Simulation summary

Ge7S3SeTe3 [#1], neutral S interstitial, 70-atom supercell, referenced to the pure elements
functional: HSE06
remark: doubtful: it includes the strain energy of another functional's geometry
defect formation energy: 1.05 eV